Calculated properties

According to scalar-relativistic r²SCAN, an isolated neutral Ca–Sn atom pair (lowest of the calculated electronic states) has a highest occupied orbital energy (0.6 Å apart) of -3.82 eV, a highest occupied orbital energy (0.7 Å apart) of -3.77 eV, a highest occupied orbital energy (0.8 Å apart) of -3.11 eV, a highest occupied orbital energy (0.9 Å apart) of -2.59 eV, a highest occupied orbital energy (1 Å apart) of -3.56 eV and a highest occupied orbital energy (1.1 Å apart) of -3.53 eV.

At the scalar-relativistic r²SCAN level, an isolated neutral Mn–Tl atom pair (lowest of the calculated electronic states) shows a highest occupied orbital energy (2.2 Å apart) of -4.09 eV, a highest occupied orbital energy (2.4 Å apart) of -3.80 eV and a highest occupied orbital energy (2.6 Å apart) of -3.56 eV.

At the scalar-relativistic r²SCAN level, an isolated neutral Lu–Os atom pair (lowest of the calculated electronic states) shows a highest occupied orbital energy (0.45 Å apart) of -3.37 eV, a highest occupied orbital energy (0.5 Å apart) of -2.95 eV, a highest occupied orbital energy (0.6 Å apart) of -1.79 eV, a highest occupied orbital energy (0.7 Å apart) of -1.91 eV, a highest occupied orbital energy (0.8 Å apart) of -2.34 eV and a highest occupied orbital energy (0.9 Å apart) of -2.60 eV.

At the scalar-relativistic r²SCAN level, an isolated neutral C–Si atom pair (lowest of the calculated electronic states) shows a highest occupied orbital energy (0.7 Å apart) of -6.89 eV, a highest occupied orbital energy (0.8 Å apart) of -7.04 eV, a highest occupied orbital energy (0.9 Å apart) of -7.24 eV, a highest occupied orbital energy (1 Å apart) of -7.49 eV, a highest occupied orbital energy (1.1 Å apart) of -7.82 eV and a highest occupied orbital energy (1.2 Å apart) of -7.41 eV.

At the scalar-relativistic r²SCAN level, an isolated neutral Ne–I atom pair (lowest of the calculated electronic states) shows a highest occupied orbital energy (0.5 Å apart) of -2.36 eV, a highest occupied orbital energy (0.6 Å apart) of -3.17 eV, a highest occupied orbital energy (0.7 Å apart) of -3.87 eV, a highest occupied orbital energy (0.8 Å apart) of -4.04 eV, a highest occupied orbital energy (0.9 Å apart) of -3.93 eV and a highest occupied orbital energy (1 Å apart) of -3.89 eV.

At the scalar-relativistic r²SCAN level, an isolated pair of neutral Nb and I atoms (lowest electronic state found) shows a highest occupied orbital energy (1.4 Å apart) of -3.84 eV, a highest occupied orbital energy (1.5 Å apart) of -4.48 eV, a highest occupied orbital energy (1.6 Å apart) of -4.28 eV, a highest occupied orbital energy (1.8 Å apart) of -3.34 eV, a highest occupied orbital energy (2 Å apart) of -3.50 eV and a highest occupied orbital energy (2.2 Å apart) of -3.78 eV.

At the scalar-relativistic r²SCAN level, an isolated neutral Li–C atom pair (lowest of the calculated electronic states) shows a highest occupied orbital energy (0.25 Å apart) of -8.83 eV, a highest occupied orbital energy (0.3 Å apart) of -8.70 eV, a highest occupied orbital energy (0.35 Å apart) of -8.57 eV, a highest occupied orbital energy (0.4 Å apart) of -8.40 eV, a highest occupied orbital energy (0.45 Å apart) of -8.19 eV and a highest occupied orbital energy (0.5 Å apart) of -7.96 eV.

According to scalar-relativistic r²SCAN, an isolated pair of neutral Pd and Hf atoms (lowest electronic state found) has a highest occupied orbital energy (1.4 Å apart) of -3.30 eV, a highest occupied orbital energy (1.5 Å apart) of -3.32 eV, a highest occupied orbital energy (1.6 Å apart) of -3.36 eV, a highest occupied orbital energy (1.8 Å apart) of -3.50 eV, a highest occupied orbital energy (2 Å apart) of -3.66 eV and a highest occupied orbital energy (2.2 Å apart) of -3.75 eV.

According to scalar-relativistic r²SCAN, an isolated neutral Br–W atom pair (lowest of the calculated electronic states) has a highest occupied orbital energy (0.8 Å apart) of -3.45 eV, a highest occupied orbital energy (0.9 Å apart) of -3.54 eV, a highest occupied orbital energy (1 Å apart) of -3.58 eV, a highest occupied orbital energy (1.1 Å apart) of -4.37 eV, a highest occupied orbital energy (1.2 Å apart) of -4.55 eV and a highest occupied orbital energy (1.3 Å apart) of -4.04 eV.

According to scalar-relativistic r²SCAN, an isolated neutral C–Ti atom pair (lowest of the calculated electronic states) has a highest occupied orbital energy (1.4 Å apart) of -3.72 eV.

According to scalar-relativistic r²SCAN, an isolated neutral Rb–Pb atom pair (lowest of the calculated electronic states) has a highest occupied orbital energy (2.4 Å apart) of -2.94 eV, a highest occupied orbital energy (2.6 Å apart) of -3.09 eV and a highest occupied orbital energy (2.8 Å apart) of -3.22 eV.

According to scalar-relativistic r²SCAN, an isolated neutral Be–As atom pair (lowest of the calculated electronic states) has a highest occupied orbital energy (1.4 Å apart) of -5.94 eV, a highest occupied orbital energy (1.5 Å apart) of -5.65 eV, a highest occupied orbital energy (1.6 Å apart) of -5.40 eV, a highest occupied orbital energy (1.8 Å apart) of -5.04 eV and a highest occupied orbital energy (2 Å apart) of -4.70 eV.

At the scalar-relativistic r²SCAN level, an isolated neutral K–Ba atom pair (lowest of the calculated electronic states) shows a highest occupied orbital energy (3.25 Å apart) of -2.27 eV, a highest occupied orbital energy (3.5 Å apart) of -2.12 eV and a highest occupied orbital energy (3.75 Å apart) of -2.36 eV.

According to scalar-relativistic r²SCAN, an isolated neutral C–S atom pair (lowest of the calculated electronic states) (remark: the basis may hold a barely bound electron too tightly) has a highest occupied orbital energy (0.15 Å apart) of -0.92 eV.

At the scalar-relativistic r²SCAN level, an isolated neutral S–Kr atom pair (lowest of the calculated electronic states) shows a highest occupied orbital energy (1.1 Å apart) of -4.11 eV, a highest occupied orbital energy (1.2 Å apart) of -4.31 eV, a highest occupied orbital energy (1.3 Å apart) of -4.54 eV, a highest occupied orbital energy (1.4 Å apart) of -4.77 eV, a highest occupied orbital energy (1.5 Å apart) of -4.98 eV and a highest occupied orbital energy (1.6 Å apart) of -5.15 eV.

At the scalar-relativistic r²SCAN level, an isolated neutral He–Te atom pair (lowest of the calculated electronic states) shows a highest occupied orbital energy (2.4 Å apart) of -5.41 eV, a highest occupied orbital energy (2.6 Å apart) of -5.44 eV, a highest occupied orbital energy (2.8 Å apart) of -5.45 eV and a highest occupied orbital energy (3 Å apart) of -5.47 eV.